DFT results

An O atom (neighbours Ga at 1.80 Å (which has 3 O), Ga at 1.91 Å (5 O), Ga at 1.95 Å (5 O); 3.27 Å from the defect) at an O vacancy holding one H (charge 0; as H on metal; the missing O was bonded to 2 Ga and 1 Zn; nearest metals Ga at 1.6 Å, Ga at 1.9 Å, Zn at 2.3 Å, Ga at 3.0 Å and Ga at 3.3 Å) in amorphous gallium-zinc oxide (5:1 Ga:Zn) was studied in r2SCAN meta-GGA (remark: not checked against measurements; a learned potential made the glass; this form is never the stable one in HSE06), where its A_iso(¹⁷O) equals -43.3 MHz, its ¹⁷O HFC tensor principal value of least magnitude equals -32.7 MHz, its ¹⁷O hyperfine coupling A_yy (intermediate-magnitude principal value) equals -33.2 MHz and its largest-magnitude principal value of the ¹⁷O hyperfine tensor equals -64.2 MHz. An O atom (neighbours Ga at 1.85 Å (which has 3 O), In at 2.04 Å (6 O), In at 2.28 Å (6 O); 3.04 Å from the defect) at an O vacancy holding one H (charge 0; as H on metal; the missing O was bonded to 2 In, 1 Ga and 1 Zn; nearest metals Zn at 1.9 Å, Ga at 2.0 Å, In at 2.5 Å, In at 3.0 Å and In at 3.6 Å) in In-Ga-Zn oxide (amorphous, 3:2:1 metal atomic ratio) was studied in HSE06 on r²SCAN geometries (remark: not checked against measurements; a learned potential made the glass; it may ionize in a larger cell; this form is never the stable one in HSE06), where its A_iso(¹⁷O) equals -70.5 MHz, its ¹⁷O HFC tensor principal value of least magnitude equals -62.5 MHz, its ¹⁷O hyperfine coupling A_yy (intermediate-magnitude principal value) equals -63.2 MHz and its largest-magnitude principal value of the ¹⁷O hyperfine tensor equals -85.6 MHz. Within LAK on r²SCAN geometries, an O atom (neighbours Ga at 2.03 Å (which has 5 O), In at 2.07 Å (4 O), In at 2.10 Å (5 O), In at 2.29 Å (6 O); 3.58 Å from the defect) at an O vacancy holding one H (charge 0; as H on metal; the missing O was bonded to 4 In; nearest metals In at 1.9 Å, In at 2.0 Å, In at 2.5 Å, In at 2.9 Å and In at 4.1 Å) in In-Ga-Zn oxide (amorphous, 10:1:1 metal atomic ratio) (remark: not checked against measurements; a learned potential made the glass; it may ionize in a larger cell; this form is never the stable one in HSE06) is found to have an A_iso(¹⁷O) of -38.1 MHz, a ¹⁷O HFC tensor principal value of least magnitude of -29.7 MHz, a ¹⁷O hyperfine coupling A_yy (intermediate-magnitude principal value) of -29.8 MHz and a largest-magnitude principal value of the ¹⁷O hyperfine tensor of -54.8 MHz. An O atom (neighbours Ga at 1.86 Å (which has 4 O), Ga at 1.87 Å (3 O), Zn at 2.00 Å (4 O); 3.33 Å from the defect) at an O vacancy holding one H (charge 0; as H on metal; the missing O was bonded to 1 Ga and 2 Zn; nearest metals Zn at 1.7 Å, Ga at 1.8 Å, Zn at 2.1 Å, Zn at 3.1 Å and Zn at 3.2 Å) in In-Ga-Zn oxide (amorphous, 1:1:4 metal atomic ratio) was studied in LAK on r²SCAN geometries (remark: not checked against measurements; a learned potential made the glass; it may ionize in a larger cell; this form is never the stable one in HSE06), where its A_iso(¹⁷O) equals -62.2 MHz, its ¹⁷O HFC tensor principal value of least magnitude equals -49.8 MHz, its ¹⁷O hyperfine coupling A_yy (intermediate-magnitude principal value) equals -50.3 MHz and its largest-magnitude principal value of the ¹⁷O hyperfine tensor equals -86.3 MHz. An O atom (neighbours Ga at 1.94 Å (which has 3 O), Zn at 1.97 Å (4 O), In at 2.12 Å (5 O), Zn at 2.14 Å (4 O); 3.43 Å from the defect) at an O vacancy holding one H (charge 0; as H on metal; the missing O was bonded to 1 Ga and 2 Zn; nearest metals Ga at 1.9 Å, Zn at 1.9 Å, Zn at 2.2 Å, Zn at 3.4 Å and Ga at 3.8 Å) in InGaZnO4 (amorphous) was studied in HSE06 on r²SCAN geometries (remark: not checked against measurements; a learned potential made the glass; it may ionize in a larger cell; this form is never the stable one in HSE06), where its A_iso(¹⁷O) equals -125 MHz, its ¹⁷O HFC tensor principal value of least magnitude equals -113 MHz, its ¹⁷O hyperfine coupling A_yy (intermediate-magnitude principal value) equals -114 MHz and its largest-magnitude principal value of the ¹⁷O hyperfine tensor equals -148 MHz. Within r2SCAN meta-GGA, an O atom (neighbours Ga at 1.85 Å (which has 3 O), In at 2.15 Å (5 O), In at 2.32 Å (5 O), In at 2.34 Å (5 O); 2.86 Å from the defect) at an O vacancy holding one H (charge 0; as H on metal; the missing O was bonded to 2 In and 2 Zn; nearest metals Zn at 1.8 Å, In at 2.1 Å, Zn at 2.5 Å, In at 2.5 Å and Zn at 3.7 Å) in In-Ga-Zn oxide (amorphous, 3:1:1 metal atomic ratio) (remark: not checked against measurements; a learned potential made the glass; it may ionize in a larger cell; this form is never the stable one in HSE06) is found to have an A_iso(¹⁷O) of -62.3 MHz, a ¹⁷O HFC tensor principal value of least magnitude of -53.6 MHz, a ¹⁷O hyperfine coupling A_yy (intermediate-magnitude principal value) of -53.7 MHz and a largest-magnitude principal value of the ¹⁷O hyperfine tensor of -79.6 MHz. Within r2SCAN meta-GGA, an O atom (neighbours Ga at 1.86 Å (which has 4 O), Ga at 1.90 Å (4 O), Ga at 1.92 Å (2 O); 2.77 Å from the defect) at an O vacancy holding one H (charge 0; as H on metal; the missing O was bonded to 2 Ga and 1 Zn; nearest metals Zn at 1.7 Å, Ga at 2.1 Å, Ga at 2.5 Å, Ga at 3.0 Å and Ga at 3.2 Å) in amorphous gallium-zinc oxide (2:1 Ga:Zn) (remark: not checked against measurements; a learned potential made the glass; it may ionize in a larger cell; this form is never the stable one in HSE06) is found to have an A_iso(¹⁷O) of -61.0 MHz, a ¹⁷O HFC tensor principal value of least magnitude of -52.2 MHz, a ¹⁷O hyperfine coupling A_yy (intermediate-magnitude principal value) of -52.5 MHz and a largest-magnitude principal value of the ¹⁷O hyperfine tensor of -78.3 MHz. An O atom (neighbours Ga at 1.90 Å (which has 4 O), In at 2.11 Å (5 O), In at 2.25 Å (5 O), In at 2.29 Å (4 O); 2.61 Å from the defect) at an O vacancy with one H 3.4 Å away (charge 0; as H on metal; the missing O was bonded to 2 In and 2 Ga; the metals nearest to the vacant site are In at 2.2 Å, In at 2.3 Å, Zn at 2.4 Å, In at 2.7 Å and Ga at 3.2 Å) in amorphous In-Ga-Zn oxide (In:Ga:Zn = 2:3:1) was studied in r2SCAN meta-GGA (remark: not checked against measurements; a learned potential made the glass; this form is never the stable one in HSE06), where its A_iso(¹⁷O) equals -170 MHz, its ¹⁷O HFC tensor principal value of least magnitude equals -158 MHz, its ¹⁷O hyperfine coupling A_yy (intermediate-magnitude principal value) equals -161 MHz and its largest-magnitude principal value of the ¹⁷O hyperfine tensor equals -191 MHz.